Computed values

| Compound | Symmetry | Case | Theory | Remark | Result |
|---|---|---|---|---|---|
| SrTeH6 | C2/m | - | DFT (PBEsol) | doubtful | hole conductivity effective mass (directional harmonic mean) 0.540 m_0 |
| ordered MgPbTe0.25S0.75Se | P1 | - | r2SCAN meta-GGA | - | hole conductivity effective mass (directional harmonic mean) 0.367 m_0; ΔE_mix vs. C2/m MgPbSSe and C2/m MgPbTeSe 10.40 meV atom⁻¹ |
| TlNiGaF6 | P312 | - | r2SCAN+rVV10 | doubtful | hole conductivity effective mass (directional harmonic mean) 8.228 m_0 |
| Al2S3 | Cmc21 | - | HSE06+D3(BJ) | - | hole conductivity effective mass (directional harmonic mean) 0.853 m_0; VRH shear modulus G 29.41 GPa; Young's modulus E in the Hill approximation 74.34 GPa; isotropic Poisson ratio (VRH) 0.264 |
| ScIn2N3 | P-3m1 | - | DFT (PBEsol) | - | hole conductivity effective mass (directional harmonic mean) 0.406 m_0; VRH shear modulus G 110.0 GPa; Young's modulus E in the Hill approximation 276.7 GPa; c11 365.9 GPa; c12 113.0 GPa |
| AgAuCdO4 | P-1 | - | DFT (PBEsol) | doubtful | hole conductivity effective mass (directional harmonic mean) 2.498 m_0 |
| HgZn2S3 | P21 | - | DFT (PBEsol) | doubtful: it relaxed to a cell whose proportions differ from the given one's by over 8% | hole conductivity effective mass (directional harmonic mean) 0.334 m_0; VRH shear modulus G 26.12 GPa; Young's modulus E in the Hill approximation 69.79 GPa; isotropic Poisson ratio (VRH) 0.336; vL (polycrystal) 4.337 km/s |
| Sc2VAsO8 | I-4m2 | - | DFT (PBEsol) | - | hole conductivity effective mass (directional harmonic mean) 3.656 m_0; VRH shear modulus G 60.49 GPa; Young's modulus E in the Hill approximation 161.0 GPa; c11 264.6 GPa; c12 69.08 GPa; c13 111.0 GPa |
| CoS2O6F2 | P-3 | - | r2SCAN+rVV10 | doubtful | hole conductivity effective mass (directional harmonic mean) 7.175 m_0 |
| Sb2SSeI2 | Pm | atomically thin sheet, 2-layer-thick film | r2SCAN+D3(BJ) | - | hole conductivity effective mass (directional harmonic mean) 0.964 m_0 |
| ordered CsMg0.5Zn0.5TlF4 | Amm2 | - | DFT-LDA | - | hole conductivity effective mass (directional harmonic mean) 1.224 m_0; ΔE_mix vs. I4mm CsMgTlF4 and I4mm CsZnTlF4 0.384 meV atom⁻¹ |
| Ba2MgP2 | Cmc21 | - | DFT (PBEsol) | - | hole conductivity effective mass (directional harmonic mean) 0.488 m_0; VRH shear modulus G 24.67 GPa; Young's modulus E in the Hill approximation 61.68 GPa; isotropic Poisson ratio (VRH) 0.250; vL (polycrystal) 4.265 km/s |